DFT results

| Crystal | Space group | Case | Method | Result |
|---|---|---|---|---|
| CoNi3 | P4/mmm | (110) surface plane, d_slab = 3.5 Å | MEAM (force field) | specific surface energy 1.92 J m⁻² |
| Rh4Zn3Sb | I4/mmm | (100) surface plane, d_slab = 4.3 Å | DFT (LDA) | work function Φ 4.65 eV |
| Na2CdSiSe4 | I-4 | (100) surface plane, d_slab = 16.7 Å | hybrid DFT (HSE06) | E_vac − E_CBM 3.35 eV |
| LaPdSn2 | Cmcm | - | HISS | calculated VBM–CBM gap 0.00 eV |